| Formula | Space group | Case | Functional | Remark | Result |
|---|---|---|---|---|---|
| amorphous Si2N2O surface model with NH2, OH and NH groups at respective areal densities of 1.7, 3.4 and 3.4 nm⁻² | - | reaction O-[C3H9Si]* + HfCl4 → O-HfCl3* + [C3H9Si]Cl at a full inhibitor layer of (dimethylamino)trimethylsilane (bound by SiMe3(NMe2) + H* → SiC3H9* + C2H7N; 2.5 per nm²), lateral cell area 1.18 nm², under 10 Pa of gas | transition-state theory on r²SCAN+rVV10 | not checked against measurements; its edge-sharing tetrahedra may be unusually reactive; one patch of a glass that a learned potential made; the slab has a lower form; with estimated vibrations | log10 of the site-normalized net reaction rate in s⁻¹ at 150 °C, with competing channels neglected -19.0; log10 of the site-normalized net reaction rate in s⁻¹ at 250 °C, with competing channels neglected -15.7; log10 of the site-normalized net reaction rate in s⁻¹ at 350 °C, with competing channels neglected -13.4 |
| CH2C(O)CHC(CH2)O adsorbed on Ru(0001) with a precoverage of 3.9 CO nm⁻² | - | slab area 1.02 × 10⁻¹⁴ cm² per cell | RPBE//rev-vdW-DF2 | the same calculation in rev-vdW-DF2 missed its lab check on clean surfaces | ΔEf (vs. CH4(g), H2O(g), H2(g)) 7.22 eV; adsorption energy difference from the bare surface (positive if weaker) 0.89 eV |
| low-cristobalite SiO2 (101) facet terminated by single silanols at 4.9/nm² | - | Al atom (bonded to C and 2 Cl, and to O of the surface) of intact adsorbed AlMeCl2, surface coverage 0.61 nm⁻² | PBEsol ΔSCF on r²SCAN+rVV10 geometries | its lab check passed, but had no case like this; its calibration, in a metal, may not carry over | Al 2p3/2 XPS binding energy referred to the vacuum level of the surface before adsorption and calibrated to a single measured peak 80.03 eV |
| low-density a-InGaZnO4 (ρ = 5.24 g/cm³) | - | O atom (bonded to 2 In and 2 Zn; 3.44 Å from the defect) at interstitial H (charge +1; as a hydroxyl; nearest metals Ga at 2.4 Å, Ga at 2.5 Å, Ga at 2.5 Å, Ga at 2.6 Å and Zn at 2.8 Å) | r²SCAN | such values missed their lab check; a learned potential made the glass | ¹⁷O C_Q -2.96 MHz; asymmetry parameter η of the electric field gradient tensor 0.31 |
| bare Co(0001) | - | surface Co atom (bonded to 9 Co, and to Si of the adsorbate; 0.1 Å below the adsorbate-free surface's top heavy atom) beside reacted Si(nPr)Cl3 (split into C3H7ClSi (on Co) and 2 × Cl (on Co)), coverage 1.19 per nm² | RPBE ΔSCF on r²SCAN+rVV10 geometries | its lab check passed, but had no case like this; its calibration, in a metal, may not carry over; other products may be lower; about the mean of a spin-split line | Fermi-referenced Co 2p3/2 XPS binding energy calibrated to a single measured peak 778.33 eV |
| decomposition of chemisorbed or physisorbed TiF2 to surface-bound TiF and F on N/Ti-terminated TiN(100) | - | - | optB88-vdW//rev-vdW-DF2 | the same calculation in rev-vdW-DF2 missed its lab check | activation barrier relative to the adsorbed reactant 1.56 eV |
| one Cr atom on a free-standing pristine MoS2 monolayer with the trigonal prismatic 1H structure | - | - | HSE06+rVV10 on r²SCAN+rVV10 geometries | not checked against measurements; assumes that the spin changes freely | energy barrier for passing through the monolayer from the landing site 3.61 eV |
| CH3NC(CH3)NCH2 + O → CH3NC(CH3)NCH + OH reaction with all species adsorbed on Rh(111) | - | - | optB88-vdW//rev-vdW-DF2 | not checked against measurements | surface reaction energy ΔE, each adsorbate in its own cell 0.33 eV |
| reaction Mo(EtCp)2* + O* → Mo(cyclo[C(CH2CH2)CHCHCHCH])(EtCp)* + OH* on Mo(110) | - | - | RPBE//rev-vdW-DF2 | - | reaction barrier referenced to the separately adsorbed reactants 1.66 eV |
| gallium arsenide | #216 | Mg replacing Ga at the coherent twin interface with (111) twin plane, rotation twin, q = -1 | r²SCAN (VASP) | not checked against measurements; uncertain by about 0.005 eV from the potential step across the fault | dopant segregation energy at the site closest to the fault plane, taken from the side of the polar fault with the lower dopant energy, negative values meaning segregation is favored -0.024 eV |
| the reaction CF3C(O)CC(CF3)O* → CF2C(O)CC(CF3)O* + F* on Cu(111) | - | - | r²SCAN+rVV10//rev-vdW-DF2 | the same calculation in rev-vdW-DF2 missed its lab check | activation barrier relative to the adsorbed reactant 0.93 eV |
| GeCl4 + Si2H6 → GeCl3SiH3 + SiH3Cl (silylation, gas phase) | - | - | PBE0-D3(BJ)//ωB97X-D3(BJ) | not checked against measurements | ΔH‡(298 K) relative to separated reactants on the singlet surface 201.0 kJ mol⁻¹ |
| amorphous In-Zn-O with In:Zn = 1:2 | - | O atom (bonded to 2 In and 1 Zn at 2.04 to 2.09 Å), no defects, quench #1 | r²SCAN with semicore states | such values missed their lab check; a learned potential made the glass | ¹⁷O C_Q 4.60 MHz |
| gaseous CuCp(SMe2) | - | name: (cyclopentadienyl)(dimethyl sulfide)copper | B2GP-PLYP-D3(BJ)//ωB97X-D3(BJ) | not checked against measurements | adiabatic ionization energy (AIE) 6.89 eV; adiabatic electron affinity (optimised anion fragmented but still loosely held together) 0.12 eV |
| c-boron nitride | - | silicon replacing nitrogen, defect conc. 1E20/cm3, q = +2, 3 unpaired e⁻, excl. free-carrier scattering | r²SCAN + T-matrix and Boltzmann transport | this method missed its lab check on dopants that give free carriers; leaves out scattering by the defect's spin or reorientation | avg. phonon-defect scattering rate (ΔM only, f = 3 THz) 0.029 ns⁻¹; avg. phonon-defect scattering rate (ΔM only, f = 4 THz) 0.098 ns⁻¹; avg. phonon-defect scattering rate (ΔM only, f = 6 THz) 0.59 ns⁻¹; avg. phonon-defect scattering rate (ΔM only, f = 8 THz) 2.4 ns⁻¹; avg. phonon-defect scattering rate (ΔM only, f = 12 THz) 28 ns⁻¹; avg. phonon-defect scattering rate (ΔM only, f = 16 THz) 63 ns⁻¹ |
| amorphous Ga-Zn-O with Ga:Zn = 5:1 | - | O atom (bonded to 3 Ga; 2.62 Å from the defect) at interstitial H (charge +1; as a hydroxyl; nearest metals Ga at 2.3 Å, Ga at 2.4 Å, Zn at 2.4 Å, Ga at 2.7 Å and Ga at 2.8 Å) | r²SCAN | not checked against measurements; a learned potential made the glass; without the cell's charged background, about 0.2 eV higher per unit of positive charge; with the core hole its sign may differ | initial-state ΔBE(O 1s) vs. the O mean in the defect-free film -0.05 eV; initial-state O 1s core-level shift (CLS) from the same atom's binding energy in the pristine structure -0.26 eV |
| otherwise H-covered Si(001)-2×1 | - | reaction NH3(g) → NH2* + H* (dissociative adsorption) at the two atoms of one dimer (bare Ge and bare Ge), 2.36 nm² cell | HSE06-D3(BJ)//r²SCAN+rVV10 | not checked against measurements | ΔE_ads before reaction (negative if bound) -1.16 eV; reaction energy relative to the separated reactants -1.19 eV |
| oxidation of the Si–H bond in SiHF2-H by HO2⁻ in water | - | 3 additional explicit water molecules, 1 M etchant, stepwise oxidation | ωB97M-V/C-PCM//B3LYP-D4 | this method missed its lab check; in ωB97M-V/SMD it lies below a neighboring minimum, so is no barrier from that side | Gibbs free energy change from the isolated reactants to the second transition state (involving 2 H transfers) at 25 °C 0.1 kJ mol⁻¹ |
| NH2/NH-terminated amorphous Si3N4 (4.3 NH2/nm², 4.3 NH/nm²) | - | reaction N-H* + Ru(EtCp)(dmpd) → N-Ru(EtCp)* + Hdmpd (Ru(EtCp)(dmpd) = (2,4-dimethylpentadienyl)(ethylcyclopentadienyl)ruthenium), lateral cell area 1.16 nm², under 10 Pa of gas | transition-state theory on optB88-vdW//r²SCAN+rVV10 | r2SCAN+rVV10 missed its lab check on sticking probabilities; crowded by its periodic images; its edge-sharing tetrahedra may be unusually reactive; one patch of a glass that a learned potential made; the saddle may be that of another motion; the slab has a lower form | Arrhenius activation energy referenced to the adsorbed state at 250 °C 1.16 eV; log10 of the first-order rate constant for reaction of the adsorbed species, in s⁻¹, at 250 °C 2.4; log10 of the reverse rate constant in s⁻¹ at 250 °C 9.3; log10 of the forward rate per site in s⁻¹ at 250 °C, ignoring the reverse reaction -1.9 |
| decomposition of chemisorbed or physisorbed CH3CNCH3 to surface-bound CH3CNCH2 and H on Ni/Si-terminated NiSi(111) | - | - | r²SCAN+rVV10//rev-vdW-DF2 | not checked against measurements | surface reaction energy ΔE, each adsorbate in its own cell -0.06 eV |
| wurtzite BeO with 41.7% Zn on the cation sublattice | - | cell and ions relaxed to zero stress, single Be28Zn20O48 SQS cell | LDA | not checked against measurements | a 2.883 Å; c 4.682 Å |
| silicon-I | - | ruthenium interstitial, ground-state structure at each charge state q | HSE | - | isotropic elastic dipole in charge state 0 (positive for lattice expansion) 1.7 eV |
| gaseous IrH2⁺ | - | triplet, cation of: iridium dihydride | ωB97X-D3(BJ) | - | Ir–H interatomic distance (central atom to ligand) 1.542 Å; angle between two Ir–H bonds 66 ° |
| the reaction HCOOH* → HCOO* + H* on Ni(111) | - | - | harmonic transition-state theory on RPBE//rev-vdW-DF2 | - | 200 °C forward rate constant, log10(k/s⁻¹) 9.9; 300 °C forward rate constant, log10(k/s⁻¹) 10.5; 400 °C forward rate constant, log10(k/s⁻¹) 10.9; lg(k_rev/s⁻¹) at 300 °C, site-normalised, unit coverages 6.0; log10 of the reactive sticking coefficient at 300 °C -5.7 |
| the reaction 7 Al(CH3CH(CH2)CH3)3(g) + TiBr4(g) → Al3Ti(s) + 4 Al(CH3CH(CH2)CH3)2Br(g) + 13 CH3C(CH2)CH3(g) + 13/2 H2(g) | - | - | r²SCAN+rVV10//rev-vdW-DF2 | this method missed its lab check, putting depositions too far uphill | electronic energy change of the reaction, ΔE 8.57 eV; ΔG at 200 °C with each gas at 1 bar -4.31 eV; ΔG at 300 °C with each gas at 1 bar -6.60 eV; ΔG at 400 °C with each gas at 1 bar -8.91 eV |
| amorphous In-Zn-O with In:Zn = 1:3 | - | Zn atom (bonded to 4 O; 3.23 Å from the defect) at interstitial H (charge -1; as H on metal; nearest metals Zn at 1.7 Å, Zn at 1.7 Å, Zn at 2.6 Å, In at 3.0 Å and Zn at 3.1 Å) | r²SCAN | such values missed their lab check; a learned potential made the glass; usually not the lowest form at this charge; includes a lasting rearrangement of the glass | nuclear quadrupole coupling constant C_Q of ⁶⁷Zn 21.0 MHz; asymmetry parameter η of the electric field gradient tensor 0.74 |
| m-hafnia | - | iron interstitial, isotropic average, defect density 1e20 cm-3, +3 charge state, 3 unpaired spins, electron-phonon scattering not included | PBEsol (partly with r²SCAN force constants) + T-matrix and Boltzmann transport | the same calculation in r2SCAN missed its lab check on dopants that give free carriers; the defect's scattering is probably a little low; leaves out scattering by the defect's spin or reorientation; the host's anharmonic force constants fit less well than usual | 300 K lattice thermal conductivity with phonon MFPs boundary-limited to 20 nm 4.42 W/m-K; 300 K lattice thermal conductivity with phonon MFPs boundary-limited to 100 nm 6.57 W/m-K; 300 K lattice thermal conductivity with phonon MFPs boundary-limited to 1000 nm 9.07 W/m-K |
| amorphous Ga-Zn-O with Ga:Zn = 2:1 | - | O atom (bonded to 3 Ga; 2.90 Å from the defect) at an O vacancy holding one H (charge -1; as H on metal; the missing O was bonded to 3 Ga; nearest metals Ga at 1.9 Å, Ga at 1.9 Å, Ga at 2.3 Å, Zn at 3.2 Å and Ga at 3.3 Å) | r²SCAN | not checked against measurements; a learned potential made the glass; metals trap two of the electrons, and in HSE06 such forms are almost never as stable as charge +1; without the cell's charged background, about 0.2 eV higher per unit of positive charge; with the core hole its sign may differ | initial-state ΔBE(O 1s) vs. the O mean in the defect-free film 0.01 eV; initial-state O 1s core-level shift (CLS) from the same atom's binding energy in the pristine structure -0.42 eV |
| 4H-silicon carbide | - | cobalt replacing silicon, 4H polytype, charge -2, spin 3/2, on the hexagonal site of Si, about C3v symmetry, nucleus: C with 3 Si at 1.82 to 1.83 Å and 1 Co at 2.02 Å, 2.02 Å from the atom with the most spin, mean of 3 alike | r²SCAN on HSE06 geometries | in a test radical the isotropic part was over 25% off the all-electron value | ¹³C Fermi contact term a 2.70 MHz; anisotropic ¹³C HFC A_aniso (A∥ = A_iso + 2A_aniso) 2.66 MHz |
| CH3F(a) → CH3(a) + F(a) on the Si-terminated (112) face of the tetragonal polymorph of MoSi2 | - | - | harmonic transition-state theory on RPBE//rev-vdW-DF2 | a structure isn't fully relaxed | 200 °C forward rate constant, log10(k/s⁻¹) 6.4; 300 °C forward rate constant, log10(k/s⁻¹) 7.4; 400 °C forward rate constant, log10(k/s⁻¹) 8.1; lg(k_rev/s⁻¹) at 300 °C, site-normalised, unit coverages -17.0; log10 of the reactive sticking coefficient at 300 °C -7.6 |
| m-Hf0.5Zr0.5O2 (-101) slab in vacuum (P21/c, 10 cation layers) | - | bare, with alternating planes of hafnium and zirconium | r²SCAN+rVV10 | not checked against measurements | mean bond length of surface oxygen with 2 cation neighbours 2.01 Å; mean net Bader charge of surface O coordinated to 2 metal atoms -1.27 e; mean bond length of surface oxygen with 3 cation neighbours 2.11 Å; mean net Bader charge of surface O coordinated to 3 metal atoms -1.31 e |
| the reaction CH3NH2* → CH2NH2* + H* on Si-terminated PtSi(011) (axes b < a < c) | - | - | r²SCAN+rVV10//rev-vdW-DF2 | the same calculation in rev-vdW-DF2 missed its lab check; the barrier may be too low, as DFT didn't follow the whole path; a much lower path may exist | activation barrier relative to the adsorbed reactant 1.71 eV; transition-state energy referenced to the vapor-phase reactant -0.05 eV |